DFT results

- Cu2SnTe3 [Cc, monoclinic], Cc order: DFT-PBEsol electronic density of states near the Fermi level (within about 0.4 eV) 0.252 states/eV per atom, relative energy vs. Imm2 ordering 0.964 meV per atom
- Os5Sn2Si [I4/mmm]: BEEF-vdW (remark: doubtful: the average over energy may be far from the value at the Fermi level itself, and can even change the other way) electronic density of states near the Fermi level (within about 0.4 eV) 0.717 states/eV per atom
- Mg2Pd5Ag3Au2 [Cm], at 5 GPa: DFT-HSE06 electronic density of states near the Fermi level (within about 0.4 eV) 0.245 states/eV per atom
- Ta5Nb3N8 [Amm2, orthorhombic]: rVV10 electronic density of states near the Fermi level (within about 0.4 eV) 0.182 states/eV per atom